Calculated properties

At the LDA level, a neutral vacancy on the antimony sublattice in monoclinic In3AsSb2 in Cm (30-atom supercell at +2.25% equibiaxial strain parallel to (001), pure elements as reservoirs) (remark: doubtful: it includes the strain energy of another functional's geometry) shows a formation enthalpy of 2.6 eV.

At the PET-MAD-S 1.6 (machine-learned potential) level, hexagonal K2Be2AsP(11-20) in P-6m2 (7.6 Å thick film) shows a surface energy per unit area of 0.6 J/m2.

At the GGA-PBEsol level, tetragonal LiBGeO4(100) in I-4 (4.5 Å thick film) shows an EA of 5.0 eV.

According to GGA-PBE, a sheet of Bi2Sb2Se5S has an ionization potential (IP) of 5.6 eV.